DFT results

- ZnS (zinc sulfide) (F-43m, #216), hexagonal stacking inclusion, four layers thick, on (111), both faces together, repeated every 50 Å: TASK on r2SCAN geometries (remark: not checked against measurements; a shift away from the gap comes only from the repetition) theoretical bandgap narrowing -0.010 eV, VBM shift relative to the perfect crystal 0.010 eV, conduction-band-edge shift with respect to the defect-free crystal, ΔE_CBM 0.021 eV